First-principles data

| Crystal | Space group | Functional | Bulk modulus [GPa] |
|---|---|---|---|
| lanthanum yttrium oxide (La2YO3) | No. 164 | r2SCAN | 135 |